## RbKLiAs (R3m)
r²SCAN+rVV10 shifted to the HSE06 gap results
refractive index at long wavelengths: 2.57
electronic permittivity: 6.58
refractive index at 589 nm: 3.12
birefringence at long wavelengths: 0.087
birefringence at 589 nm: 0.875
onset of direct absorption at 1 per μm: 0.83 eV

## RbLi₆BiO₆ (R-3m, #166)
r²SCAN shifted to the HSE06 gap results
refractive index at long wavelengths: 1.85
electronic permittivity: 3.42
refractive index at 589 nm: 1.90
birefringence at long wavelengths: 0.043
birefringence at 589 nm: 0.041
Abbe number: 21

## Rb₂MnBr₆ (Fm-3m, #225)
r²SCAN+U+rVV10 shifted to the HSE06 gap results
refractive index at long wavelengths: 2.36
electronic permittivity: 5.59
refractive index at 589 nm: 2.08
onset of direct absorption at 1 per μm: 1.46 eV
calculated onset above band gap: 0.35 eV
onset of direct absorption at 10 per μm: 1.64 eV

## BaEuCu₂Se₂F₂ (P4mm, #99)
r²SCAN shifted to the HSE06 gap results
refractive index at long wavelengths: 2.30
electronic permittivity: 5.28
refractive index at 589 nm: 2.44
birefringence at long wavelengths: 0.127
birefringence at 589 nm: 0.180
onset of direct absorption at 1 per μm: 2.46 eV

## Ba₇H₁₂F₂ (P-6, #174)
r²SCAN shifted to the HSE06 gap results
refractive index at long wavelengths: 1.87
electronic permittivity: 3.51
refractive index at 589 nm: 1.93
birefringence at long wavelengths: 0.037
birefringence at 589 nm: 0.046
Abbe number: 22

## LaH₂At (Pmmn, #59)
r²SCAN shifted to the HSE06 gap results
refractive index at long wavelengths: 2.63
electronic permittivity: 6.92
refractive index at 589 nm: 2.86
birefringence at long wavelengths: 0.085
birefringence at 589 nm: 0.145
Abbe number: 8.3

## AgAuS₃ (P2₁/c, #14)
r²SCAN shifted to the HSE06 gap results
refractive index at long wavelengths: 2.63
electronic permittivity: 6.91
refractive index at 589 nm: 2.91
birefringence at long wavelengths: 0.234
birefringence at 589 nm: 0.328
onset of direct absorption at 1 per μm: 1.93 eV

## BiHfTaO₆ (P-31c, #163)
r²SCAN shifted to the HSE06 gap results
refractive index at long wavelengths: 2.21
electronic permittivity: 4.88
refractive index at 589 nm: 2.28
birefringence at long wavelengths: 0.058
birefringence at 589 nm: 0.054
Abbe number: 23

## Rb₄InSbBr₁₂ (P4/mmm, #123)
r²SCAN+rVV10 shifted to the HSE06 gap results
refractive index at long wavelengths: 2.01
electronic permittivity: 4.04
refractive index at 589 nm: 1.63
birefringence at long wavelengths: 0.032
birefringence at 589 nm: 0.029
onset of direct absorption at 1 per μm: 1.43 eV

## Na₂CaNbF₈ (I-4m2, #119)
r²SCAN shifted to the HSE06 gap results
refractive index at long wavelengths: 1.51
electronic permittivity: 2.29
refractive index at 589 nm: 1.55
birefringence at long wavelengths: 0.013
birefringence at 589 nm: 0.039
onset of direct absorption at 1 per μm: 2.20 eV

## Ti₂ON₂ (P1, #1)
r²SCAN shifted to the HSE06 gap results
refractive index at long wavelengths: 2.99
electronic permittivity: 8.94
refractive index at 589 nm: 3.31
birefringence at long wavelengths: 0.072
birefringence at 589 nm: 0.107
onset of direct absorption at 1 per μm: 2.54 eV

## Ag₄Ni₃Sb₂O₁₀ (C2/m, #12)
r²SCAN+U shifted to the HSE06 gap results
refractive index at long wavelengths: 2.12
electronic permittivity: 4.49
refractive index at 589 nm: 2.20
birefringence at long wavelengths: 0.069
birefringence at 589 nm: 0.084
onset of direct absorption at 1 per μm: 3.42 eV